Calculated properties

Calculations on TaPtSe3Te (space group Cm) (+2% biaxial strain in the (100) plane) with MS-B86bl yield a density of states within about 0.2 eV of the Fermi level of 0.533 states/eV per atom. Calculations on Pb4H6Cl10Si4 (space group P-1) (at 1.5 GPa) with r2SCAN+D3(BJ) yield a volume of 22.1 Å³/atom. With DFT (r2SCAN), we obtain for Cd5SnSTeSe4 (space group Cm) a density of states within about 0.4 eV of the Fermi level of 0.086 states/eV per atom. Calculations on SnGe11Si2 (space group R3m) with MACE-MPA-0 (machine-learned potential) yield an elastic constant C44 of 32.53 GPa, a Poisson's ratio (Hill average) of 0.275, a Vickers hardness (empirical estimate) of 5.623 GPa, a longitudinal speed of sound in a polycrystal of 4.960 km/s, a transverse speed of sound in a polycrystal of 2.762 km/s and an elastic Debye temperature of 319.0 K. Calculations on NiPt2 (space group Cmmm) with SCAN+rVV10 (remark: doubtful: it includes the strain energy of another functional's geometry) yield a formation energy of -0.13 eV/atom. Calculations on Mg6TiO8 (space group Fm-3m) with SevenNet-0 (machine-learned potential) (remark: without LO-TO splitting) yield a highest zone-center phonon frequency of 612 cm-1. With DFT (r2SCAN), we obtain for Ti3Ni4 (space group R-3) (at 12 GPa) a computed band gap of 0.00 eV. Calculations on La2SnO (space group P4/nmm) with OFR2 yield a density of states within about 0.2 eV of the Fermi level of 0.258 states/eV per atom.